Calculated properties

[a mean-field microkinetic model on RPBE//rev-vdW-DF2 (worse than guessing on published processes)] thermal ALD of Rh on Rh(111) from Rh(acac)(CO)2, then chd, doses: 10 Pa for 2 s then 100 Pa for 10 s, with 5 s purges, acac: acetylacetonate, chd: 1,3-cyclohexadiene (remark: this model missed its lab check; the model has no sink for the precursor's carbon, so any that stays limits growth; no growth of Rh, with solid C favoured; that may be false, as this functional puts deposition too far uphill): net Rh deposition per ALD cycle at 100 °C = 0.00 atoms/nm², net Rh deposition per ALD cycle at 200 °C = 0.011 atoms/nm², net Rh deposition per ALD cycle at 400 °C = 0.0051 atoms/nm²